Calculated properties

Crystal & Space group & System & Method & Remark & Result \\
\hline
Ga$_5$Al$_3$TeSe$_7$ & P3m1, #156 & at 1.5 GPa & DFT-r2SCAN & - & theoretical band-gap energy 0.73 eV \\
CoPt4Zn & P4/mmm & - & rVV10 & - & lowest ω$_{opt}$(Γ) (< 0 if imaginary) 55.81 cm-1 \\
Y$_2$TaNbSi$_2$ & P$\bar{4}$m2, #115 & - & MS1 & - & volume 20.7 Å3/atom \\
MgZn$_3$Se$_4$ & P$\bar{4}$3m, #215 & - & PET-OMAD-S (machine-learned potential) & - & polycrystalline shear modulus in the Voigt-Reuss-Hill approximation 23.50 GPa; Young's modulus (Voigt–Reuss–Hill average) 62.00 GPa; C11 76.67 GPa; C12 47.24 GPa; C44 32.17 GPa; isotropic Poisson ratio (VRH) 0.319 \\
NaAlSe2 & I-42d & - & DFT-PBEsol & - & crystal density 3.340 g cm⁻³; mean nearest-neighbor separation 2.517 angstrom; unit cell dimension a 6.642 angstrom; c-axis length 9.372 angstrom; average distance from the Na site to its 4 nearest neighbors 2.893 angstrom \\
Y$_2$Pt$_4$PbGa & P$\bar{3}$m1, #164 & - & DFT-HSE06 & doubtful: it includes the strain energy of another functional's geometry & ΔE$_f$ -1.07 eV per atom \\
Zn$_2$Hg$_3$S$_2$Te$_3$ & Cm, #8 & - & MACE-MPA-0 (machine-learned potential) & - & ΔE$_f$ -0.31 eV per atom \\
Ti$_2$AuAl & I4/mmm, #139 & in the Hf$_2$AuAl lattice & DFT-r2SCAN & - & mean density of states in a window of roughly ±0.2 eV centred on E$_F$ 0.637 states/eV per atom; Fermi-surface average of v$_F$ 4.372 10⁵ m/s; spin polarization near the Fermi level 24.65 %; maximum site-projected spin moment 0.759 μB \\